Calculated properties

Formula, Space group, Case, Theory, Remark, Result
zinc-blende gallium(III) arsenide, -, "P at the As position, neutral defects, 1 × 10²⁰ cm⁻³, 300 K, RTA", PBEsol (partly with r2SCAN force constants) + T-matrix and Boltzmann transport, the same calculation in r2SCAN missed its lab check, 50% accumulation frequency of the lattice thermal conductivity 1.5 THz; phonon mean free path ℓ at which the normalised accumulated κ is 50% 240 nm
zinc-blende boron phosphide, -, "Si at the P position, charge state -1, free-carrier scattering neglected, defect concentration 1 × 10²⁰ cm⁻³, T = 300 K, RTA", PBEsol (partly with r2SCAN force constants) + T-matrix and Boltzmann transport, the same calculation in r2SCAN missed its lab check on dopants that give free carriers; the change in the bonds probably reaches beyond the atoms calculated, 50% accumulation frequency of the lattice thermal conductivity 5.2 THz; phonon mean free path ℓ at which the normalised accumulated κ is 50% 700 nm
MgO (magnesia), #225, "Ge at the Mg position, charge state +2, free-carrier scattering neglected, defect concentration 1 × 10²⁰ cm⁻³, T = 300 K, RTA", r2SCAN + T-matrix and Boltzmann transport, this method missed its lab check on dopants that give free carriers; the defect's scattering is probably a little low, 50% accumulation frequency of the lattice thermal conductivity 5.9 THz; phonon mean free path ℓ at which the normalised accumulated κ is 50% 30 nm
C, Fd-3m, "B on C's site, neutral, 1 unpaired electron, 1e20 defects/cm³, 300 K, relaxation-time approximation", PBEsol (partly with r2SCAN force constants) + T-matrix and Boltzmann transport, "the same calculation in r2SCAN missed its lab check; leaves out scattering by the defect's spin or reorientation; the change in the bonds probably reaches beyond the atoms calculated; rough, as its electronic state depends on the k-points; the force constants are rough; sensitive to a small gap between the defect's levels", 50% accumulation frequency of the lattice thermal conductivity 9.5 THz; phonon mean free path ℓ at which the normalised accumulated κ is 50% 560 nm
beta-silicon carbide, -, "In at the C position, defect charge +2, spin moment 3 μ_B, concentration 1·10²⁰ cm⁻³, RTA solution at T = 300 K, neglecting scattering by free electrons and holes", r2SCAN + T-matrix and Boltzmann transport, this method missed its lab check on dopants that give free carriers; the defect's scattering is probably a little low; leaves out scattering by the defect's spin or reorientation; may not be converged in the phonon mesh, 50% accumulation frequency of the lattice thermal conductivity 4.2 THz; phonon mean free path ℓ at which the normalised accumulated κ is 50% 270 nm
diamond-cubic germanium, -, "Mg interstitial defect, charge state +2, free-carrier scattering neglected, defect concentration 1 × 10²⁰ cm⁻³, T = 300 K, RTA", HSE06 (partly with r2SCAN force constants) + T-matrix and Boltzmann transport, the same calculation in r2SCAN missed its lab check on dopants that give free carriers, 50% accumulation frequency of the lattice thermal conductivity 1.2 THz; phonon mean free path ℓ at which the normalised accumulated κ is 50% 780 nm
c-silicon, -, "W interstitial defect, neutral defects, 1 × 10²⁰ cm⁻³, 300 K, RTA", r2SCAN + T-matrix and Boltzmann transport, this method missed its lab check, 50% accumulation frequency of the lattice thermal conductivity 1.3 THz; phonon mean free path ℓ at which the normalised accumulated κ is 50% 750 nm
cubic aluminum antimonide, -, "Sn at the Al position, charge state +1, free-carrier scattering neglected, defect concentration 1 × 10²⁰ cm⁻³, T = 300 K, RTA", PBEsol (partly with r2SCAN force constants) + T-matrix and Boltzmann transport, the same calculation in r2SCAN missed its lab check on dopants that give free carriers; the defect's scattering is probably a little low, 50% accumulation frequency of the lattice thermal conductivity 1.1 THz; phonon mean free path ℓ at which the normalised accumulated κ is 50% 370 nm
bixbyite In2O3, Ia-3, "Nb on In's site, C2-symmetric In site, charge +2, no free-carrier scattering, 1e20 defects/cm³, 300 K, relaxation-time approximation", HSE06 (partly with r2SCAN force constants) + T-matrix and Boltzmann transport, the same calculation in r2SCAN missed its lab check on dopants that give free carriers; the defect's scattering is probably a little low, 50% accumulation frequency of the lattice thermal conductivity 1.5 THz; phonon mean free path ℓ at which the normalised accumulated κ is 50% 120 nm
ZB indium(III) arsenide, -, "S at the As position, charge state +1, free-carrier scattering neglected, defect concentration 1 × 10²⁰ cm⁻³, T = 300 K, RTA", PBEsol (partly with r2SCAN force constants) + T-matrix and Boltzmann transport, the same calculation in r2SCAN missed its lab check on dopants that give free carriers; the defect's scattering is probably a little low; the host's gap nearly or wholly closes in this functional, 50% accumulation frequency of the lattice thermal conductivity 0.96 THz; phonon mean free path ℓ at which the normalised accumulated κ is 50% 330 nm
α-aluminum oxide, -, "Y at the Al position, neutral defects, 1 × 10²⁰ cm⁻³, 300 K, RTA", r2SCAN + T-matrix and Boltzmann transport, this method missed its lab check, 50% accumulation frequency of the lattice thermal conductivity 4.7 THz; phonon mean free path ℓ at which the normalised accumulated κ is 50% 40 nm
beta-Ga2O3, C2/m, "Cu on Ga's site, octahedral Ga site, neutral, 2 unpaired electrons, 1e20 defects/cm³, 300 K, relaxation-time approximation", r2SCAN + T-matrix and Boltzmann transport, this method missed its lab check; leaves out scattering by the defect's spin or reorientation, 50% accumulation frequency of the lattice thermal conductivity 2.3 THz; phonon mean free path ℓ at which the normalised accumulated κ is 50% 82 nm
monoclinic HfO2, P21/c, "interstitial Fe, charge +3, 3 unpaired electrons, no free-carrier scattering, 1e20 defects/cm³, 300 K, relaxation-time approximation", r2SCAN + T-matrix and Boltzmann transport, this method missed its lab check on dopants that give free carriers; the defect's scattering is probably a little low; leaves out scattering by the defect's spin or reorientation; the host's anharmonic force constants fit less well than usual, 50% accumulation frequency of the lattice thermal conductivity 2.1 THz; phonon mean free path ℓ at which the normalised accumulated κ is 50% 38 nm
BN (boron nitride), #216, "Ga at the B position, neutral defects, 1 × 10²⁰ cm⁻³, 300 K, RTA", HSE06 (partly with r2SCAN force constants) + T-matrix and Boltzmann transport, the same calculation in r2SCAN missed its lab check, 50% accumulation frequency of the lattice thermal conductivity 11 THz; phonon mean free path ℓ at which the normalised accumulated κ is 50% 93 nm
cubic gallium(III) phosphide, -, "Mo at the Ga position, charge state -1, free-carrier scattering neglected, defect concentration 1 × 10²⁰ cm⁻³, T = 300 K, RTA", r2SCAN + T-matrix and Boltzmann transport, this method missed its lab check on dopants that give free carriers; the defect's scattering is probably a little low, 50% accumulation frequency of the lattice thermal conductivity 1.9 THz; phonon mean free path ℓ at which the normalised accumulated κ is 50% 760 nm
wurtzite beryllia, #186, RTA solution of the Boltzmann transport equation at 300 K, PBEsol (partly with r2SCAN force constants) + Boltzmann transport (3- and 4-phonon and isotope scattering), -, 10% accumulation frequency of the lattice thermal conductivity 2.5 THz; 50% accumulation frequency of the lattice thermal conductivity 10 THz; 90% accumulation frequency of the lattice thermal conductivity 16 THz
rutile stannic oxide, -, "Zn at the Sn position, charge state -2, free-carrier scattering neglected, defect concentration 1 × 10²⁰ cm⁻³, T = 300 K, RTA", HSE06 (partly with r2SCAN force constants) + T-matrix and Boltzmann transport, the same calculation in r2SCAN missed its lab check on dopants that give free carriers; the defect's scattering is probably a little low; the change in the bonds probably reaches beyond the atoms calculated, 50% accumulation frequency of the lattice thermal conductivity 2.8 THz; phonon mean free path ℓ at which the normalised accumulated κ is 50% 84 nm
wurtzite aluminum nitride, #186, "O interstitial defect, neutral defects, 1 × 10²⁰ cm⁻³, 300 K, RTA", HSE06 (partly with r2SCAN force constants) + T-matrix and Boltzmann transport, the same calculation in r2SCAN missed its lab check, 50% accumulation frequency of the lattice thermal conductivity 3.6 THz; phonon mean free path ℓ at which the normalised accumulated κ is 50% 460 nm
zinc-blende InP, F-43m, "Be on In's site, charge -1, no free-carrier scattering, 1e20 defects/cm³, 300 K, relaxation-time approximation", r2SCAN + T-matrix and Boltzmann transport, this method missed its lab check on dopants that give free carriers; the defect's scattering is probably a little low, 50% accumulation frequency of the lattice thermal conductivity 1.2 THz; phonon mean free path ℓ at which the normalised accumulated κ is 50% 510 nm
wurtzite ZnO, P63mc, "Ge on Zn's site, charge +2, no free-carrier scattering, 1e20 defects/cm³, 300 K, relaxation-time approximation", r2SCAN + T-matrix and Boltzmann transport, this method missed its lab check on dopants that give free carriers; the defect's scattering is probably a little low, 50% accumulation frequency of the lattice thermal conductivity 1.9 THz; phonon mean free path ℓ at which the normalised accumulated κ is 50% 120 nm
zinc-blende GeSi, -, "Pd at the Ge position, ordered structure, neutral defects at 1 × 10²⁰ cm⁻³, 300 K, RTA", PBEsol (partly with r2SCAN force constants) + T-matrix and Boltzmann transport, "the same calculation in r2SCAN missed its lab check; rough, as its electronic state depends on the k-points; the real, disordered material conducts heat much less well; the force constants are rough", 50% accumulation frequency of the lattice thermal conductivity 2.6 THz; phonon mean free path ℓ at which the normalised accumulated κ is 50% 72 nm
cubic boron arsenide, #216, "Sb at the B position, q = +1, S = 1/2, n_def = 1 × 10²⁰ cm⁻³, T = 300 K, RTA solution, no scattering by free electrons or holes", HSE06 (partly with r2SCAN force constants) + T-matrix and Boltzmann transport, "the same calculation in r2SCAN missed its lab check on dopants that give free carriers; leaves out scattering by the defect's spin or reorientation; from a small supercell, whose images affect the defect strongly", 50% accumulation frequency of the lattice thermal conductivity 4.4 THz; phonon mean free path ℓ at which the normalised accumulated κ is 50% 140 nm
wurtzite gallium(III) nitride, -, "Mo at the Ga position, charge state +3, free-carrier scattering neglected, defect concentration 1 × 10²⁰ cm⁻³, T = 300 K, RTA", PBEsol (partly with r2SCAN force constants) + T-matrix and Boltzmann transport, "the same calculation in r2SCAN missed its lab check on dopants that give free carriers; the defect's scattering is probably a little low; from a small supercell, whose images affect the defect strongly", 50% accumulation frequency of the lattice thermal conductivity 2.0 THz; phonon mean free path ℓ at which the normalised accumulated κ is 50% 920 nm
ZnInGaO4, R3m, "P on Ga's site, ordered model, charge +2, no free-carrier scattering, 1e20 defects/cm³, 300 K, relaxation-time approximation", PBEsol (partly with r2SCAN force constants) + T-matrix and Boltzmann transport, "the same calculation in r2SCAN missed its lab check on dopants that give free carriers; the defect's scattering is probably a little low; the real, disordered material conducts heat much less well", 50% accumulation frequency of the lattice thermal conductivity 1.4 THz; phonon mean free path ℓ at which the normalised accumulated κ is 50% 220 nm
monoclinic zirconium dioxide, -, "zirconium vacancies, charge state -4, free-carrier scattering neglected, defect concentration 1 × 10²⁰ cm⁻³, T = 300 K, RTA", r2SCAN + T-matrix and Boltzmann transport, this method missed its lab check on dopants that give free carriers; the defect's scattering is probably a little low; the change in the bonds probably reaches beyond the atoms calculated; the host's anharmonic force constants fit less well than usual; a lower structure may have been missed; this charge state may not be the stable one, 50% accumulation frequency of the lattice thermal conductivity 2.9 THz; phonon mean free path ℓ at which the normalised accumulated κ is 50% 11 nm
β-silicon nitride, -, "O at the N position, N site at Wyckoff position 2c (3-fold axis), +1 charge state, defect density 1e20 cm⁻³, RTA at 300 K, excluding phonon scattering by free electrons or holes", HSE06 (partly with r2SCAN force constants) + T-matrix and Boltzmann transport, the same calculation in r2SCAN missed its lab check on dopants that give free carriers; the defect's scattering is probably a little low; this method makes the pure crystal's conductivity far too high, 50% accumulation frequency of the lattice thermal conductivity 4.7 THz; phonon mean free path ℓ at which the normalised accumulated κ is 50% 280 nm
sphalerite-type cadmium telluride, -, "Zn at the Cd position, neutral defects, 1 × 10²⁰ cm⁻³, 300 K, RTA", r2SCAN + T-matrix and Boltzmann transport, this method missed its lab check; a lower structure may have been missed; this charge state may not be the stable one, 50% accumulation frequency of the lattice thermal conductivity 0.70 THz; phonon mean free path ℓ at which the normalised accumulated κ is 50% 170 nm